Computed values

According to r2SCAN+rVV10, the (0001) surface plane of Y₄N₃ (R-3m) (terminated by Y over N) has an outward displacement of the outermost Y atoms relative to the slab centre of 0.01 Å.
At the r2SCAN+U level, a statistically disordered mixed crystal of Y₂Mo₀.₅Mn₁.₅O₇ (Fd-3m) shows a ΔH_mix of -6.1 meV per atom, a regular solution parameter Ω of -0.180 eV per shared site, a net spin magnetic moment per atom of 0.50 Bohr magnetons per atom, a ρ_calc of 5.49 g/cc and a V/V_Vegard − 1 of 1.3 %.
At the r2SCAN+U level, a neutral Va_V center in cobalt pyrovanadate (P2₁/c) (Wyckoff 4e, x = 0.36, y = 0.74, z = 0.03, vanadium-rich growth conditions) shows a total magnetic moment change ΔM of 1 Bohr magnetons.
According to r2SCAN with HSE06 band edges, a Va_Pd center in PdP₂O₆ (C2/c) (remark: The perfect crystal gains by a distortion that a defect or a carrier set off in another calculation, so it is probably unstable at 0 K, and these numbers are for the undistorted form) has an unpaired electron count at charge 0 of 0.00, an unpaired electron count at charge -1 of 1 and an unpaired electron count at charge -2 of 0.00.
At the r2SCAN+U level, the (100) surface of BaDy2NiO5 (Immm) (ending in BaDy2NiO5 over BaDy2NiO5) (remark: 4f moments left out) shows a μ_loc (topmost Ni atoms) of 1.61 Bohr magnetons.
According to r2SCAN+rVV10 with HSE06 band edges, interstitial H in BiIn2GaS6 (P21/m) (in the growth that favours it most) has a formation energy in the +1 charge state with the Fermi level at the valence band maximum of -0.40 eV and a formation energy in the -1 charge state with the Fermi level at the valence band maximum of 3.35 eV.
According to r2SCAN+rVV10, the (100) surface plane of tetragonal thallium monosulfide (I4/mcm) (terminated by S over 2 Tl, from the bulk band edges) has an electron affinity (EA) of 4.96 eV.
At the r²SCAN level, the (100) surface plane of lithium cuprate (C2/m) (terminated by Li over O) shows an outward displacement of the outermost Li atoms relative to the slab centre of -0.30 Å.